Calculated properties

Within ωB97X-D3(BJ), the TS of the protolysis SnCl4(g) + CH3SH(g) → Sn(CH3S)Cl3(g) + HCl(g) (on the S = 0 spin surface) is found to have an imag. freq. (abs. value) of 793 1/cm and a net charge of the first reactant fragment from Hirshfeld population analysis of -0.23 e. the transition state of the gas-phase ligand metathesis of HfI4 with TiCl4 yielding HfClI3 and TiCl3I (singlet pathway, elementary step 2 of 2) was studied in ωB97X-D3(BJ), where its imag. freq. (abs. value) equals 18 1/cm and its net charge of the first reactant fragment from Hirshfeld population analysis equals 0.06 e. the transition state of the gas-phase protolysis Ta(CH3)3Cl2 + CH3C(O)OH → Ta(CH3C(O)O)(CH3)3Cl + HCl (singlet path) was studied in ωB97X-D3(BJ), where its imag. freq. (abs. value) equals 123 1/cm and its net charge of the first reactant fragment from Hirshfeld population analysis equals -0.02 e. Within ωB97X-D3(BJ), the TS of the protolysis SiCl(CH3)3(g) + CH3CH2OH(g) → Si(CH3)3(OCH2CH3)(g) + HCl(g) (on the S = 0 spin surface) is found to have an imag. freq. (abs. value) of 153 1/cm and a net charge of the first reactant fragment from Hirshfeld population analysis of -0.21 e. the transition state of the gas-phase ligand metathesis of SiHBr3 with BH3 yielding SiH2Br2 and BH2Br (on the S = 0 spin surface) was studied in ωB97X-D3(BJ), where its imag. freq. (abs. value) equals 183 1/cm, its length of the additional Si-B bond between the two reactants equals 2.28 Å, its Mayer bond order (MBO) of the additional Si–B bond linking the reactants equals 0.30 and its net charge of the first reactant fragment from Hirshfeld population analysis equals 0.12 e. Within ωB97X-D3(BJ), the TS of the protolysis SiCl3NH2(g) + NH3(g) → SiCl2(NH2)2(g) + HCl(g) (on the S = 0 spin surface) is found to have an imag. freq. (abs. value) of 146 1/cm and a net charge of the first reactant fragment from Hirshfeld population analysis of -0.32 e. the TS of the protolysis SiCl4(g) + CH3CH2OH(g) → SiCl3OCH2CH3(g) + HCl(g) (on the S = 0 spin surface) was studied in ωB97X-D3(BJ), where its imag. freq. (abs. value) equals 287 1/cm and its net charge of the first reactant fragment from Hirshfeld population analysis equals -0.24 e. Within ωB97X-D3(BJ), the transition state of the gas-phase ligand metathesis of NbI5 with SiH2Cl2 yielding NbHI4 and SiHCl2I (on the S = 0 spin surface) is found to have an imag. freq. (abs. value) of 50 1/cm, a length of the additional Nb-Si bond between the two reactants of 3.27 Å, a Mayer bond order (MBO) of the additional Nb–Si bond linking the reactants of 0.22 and a net charge of the first reactant fragment from Hirshfeld population analysis of 0.16 e. the transition state of the gas-phase ligand exchange Ru(CH2CHCH2)2(cod) + Si2H6 → RuH(CH2CHCH2)(cod) + CH2CHCH2SiH2SiH3 (singlet path; cod: 1,5-cyclooctadiene) was studied in ωB97X-D3(BJ), where its imag. freq. (abs. value) equals 236 1/cm, its length of the additional Ru-Si bond between the two reactants equals 2.57 Å, its Mayer bond order (MBO) of the additional Ru–Si bond linking the reactants equals 0.42 and its net charge of the first reactant fragment from Hirshfeld population analysis equals 0.18 e. Within ωB97X-D3(BJ), the transition state of the gas-phase protolysis Pt(MeCp)(CH3)3 + PH3 → Pt(MeCp)(CH3)2(PH2) + CH4 (on the S = 0 spin surface) is found to have an imag. freq. (abs. value) of 1021 1/cm, a length of the additional Pt-H bond between the two reactants of 1.67 Å, a Mayer bond order (MBO) of the additional Pt–H bond linking the reactants of 0.30 and a net charge of the first reactant fragment from Hirshfeld population analysis of 0.07 e. Within B3LYP-D4/C-PCM, the second transition state in the aqueous cleavage of the Ti-O bond of Ti(OH)2F-OTi(OH)3 (a cluster model of TiO2) by H2O2 (keeping its O-O bond) (3 further explicit waters, etchant at 1 mol/L, a path on which the metal first binds the new group; at this point: H transfer) is found to have an unsigned wavenumber of the imaginary mode of 330 1/cm. the transition state of the gas-phase ligand metathesis of HfI4 with SiH2Cl2 yielding HfHI3 and SiHCl2I (on the S = 0 spin surface) was studied in ωB97X-D3(BJ), where its imag. freq. (abs. value) equals 111 1/cm, its length of the additional Hf-Si bond between the two reactants equals 2.99 Å, its Mayer bond order (MBO) of the additional Hf–Si bond linking the reactants equals 0.20, its length of the additional Hf-Cl bond between the two reactants equals 2.76 Å, its Mayer bond order (MBO) of the additional Hf–Cl bond linking the reactants equals 0.32 and its net charge of the first reactant fragment from Hirshfeld population analysis equals -0.04 e. Within ωB97X-D3(BJ), the transition state of the gas-phase ligand exchange Rh(hfac)(CO)2 + Al(CH3)2Cl → RhCl(CO)2 + Al(hfac)(CH3)2 (singlet path; hfac: hexafluoroacetylacetonate) is found to have an imag. freq. (abs. value) of 55 1/cm and a net charge of the first reactant fragment from Hirshfeld population analysis of 0.23 e. Within ωB97X-D3(BJ), the transition state of the gas-phase protolysis MoHCp(CO)3 + HCl → MoCpCl(CO)3 + H2 (on the S = 0 spin surface) is found to have an imag. freq. (abs. value) of 610 1/cm, a length of the additional Mo-H bond between the two reactants of 2.23 Å, a Mayer bond order (MBO) of the additional Mo–H bond linking the reactants of 0.13 and a net charge of the first reactant fragment from Hirshfeld population analysis of 0.47 e. the gas-phase transition state en route from MoO2Br2 and HF to the addition product MoO(OH)Br2F (on the S = 0 spin surface) was studied in ωB97X-D3(BJ), where its imag. freq. (abs. value) equals 896 1/cm and its net charge of the first reactant fragment from Hirshfeld population analysis equals 0.16 e. Within ωB97X-D3(BJ), the TS of the protolysis B(CH3)(OCH3)2(g) + CH3OH(g) → B(OCH3)3(g) + CH4(g) (on the S = 0 spin surface) is found to have an imag. freq. (abs. value) of 1436 1/cm, a length of the additional B-H bond between the two reactants of 1.52 Å, a Mayer bond order (MBO) of the additional B–H bond linking the reactants of 0.16 and a net charge of the first reactant fragment from Hirshfeld population analysis of -0.12 e. the transition state of the gas-phase protolysis Ta(CH3)2Cl3 + HCl → Ta(CH3)Cl4 + CH4 (singlet path) was studied in ωB97X-D3(BJ), where its imag. freq. (abs. value) equals 428 1/cm and its net charge of the first reactant fragment from Hirshfeld population analysis equals -0.03 e. the transition state of the gas-phase oxidative addition Rh(MeCp) + CH3OH → RhH(CH3O)(MeCp) (on the S = 0 spin surface) was studied in ωB97X-D3(BJ), where its imag. freq. (abs. value) equals 1284 1/cm, its length of the additional Rh-C bond between the two reactants equals 2.33 Å, its Mayer bond order (MBO) of the additional Rh–C bond linking the reactants equals 0.23, its length of the additional Rh-H bond between the two reactants equals 1.88 Å, its Mayer bond order (MBO) of the additional Rh–H bond linking the reactants equals 0.22 and its net charge of the first reactant fragment from Hirshfeld population analysis equals 0.11 e. Within ωB97X-D3(BJ), the transition state of the gas-phase silylation Cu(acac)2 + SiHCl3 → Cu(SiCl3)(acac) + Hacac (doublet path; Hacac: acetylacetone (enol), acac: acetylacetonate) is found to have an imag. freq. (abs. value) of 1354 1/cm, a length of the additional Cu-H bond between the two reactants of 1.83 Å, a Mayer bond order (MBO) of the additional Cu–H bond linking the reactants of 0.20, a net charge of the first reactant fragment from Hirshfeld population analysis of 0.14 e and a sum of atomic spin populations over the first reactant of 0.87.